Simulation summary

We ran band alignment in G0W0 (on r2SCAN's bands) on the (001) surface of TiSn3O8 (space group Immm) and found that its ionisation energy by G0W0 at the most stable face is 8.73 eV and its electron affinity by G0W0 is 4.82 eV.